Calculated properties

LDA gives the (110) surface of TaTcIrAl in F-43m (10.9 Å film) a density of states within about 0.2 eV of the Fermi energy of 0.515 states/eV per atom.